DFT results

## K₆MnTe₄ (space group P6₃mc), gallium-on-manganese substitution (Ga_{Mn}), 1 of 4 replaced
LDA results
remark: doubtful: the moment doesn't fit the electron count, so bands are partly filled on this k-mesh
calculated widest DOS gap near the Fermi level EF: 0.753 eV
calculated energy of the lowest unoccupied state relative to the highest occupied state: 0.000 eV

## Hf2ZrIn3, (010) film, about 13 Å thick ({110} on the underlying tetragonal axes), with Cd for the outermost In
PBEsol results
vacuum work function: 3.97 eV

## (11-20) Ca₂AsI surface (space group R-3m), 4.3 Å thick film
r2SCAN+rVV10 results
surface energy γ: 0.73 J/m^2

## Zn₃SSe₂ (space group I-4m2)
r2SCAN results
a: 3.942 Å
c: 16.71 Å